{"formula": "monoclinic Mg1 Rh2 Sn2 Y1", "sg": "C2/m, monoclinic", "xc": "DFT-LDA", "DOS within ~0.4 eV of E_F [states/eV per atom]": 0.507}